DFT results

Bi2GeZr6 (P-62c, no. 190) was studied in MACE-MPA-0 (machine-learned potential), where its atomic volume equals 22.6 Å³ per atom.

NiCu5 (P2/m) was studied in HSE12s, where its electronic DOS in a window of about ±0.2 eV centered on the Fermi energy equals 0.257 states/eV per atom.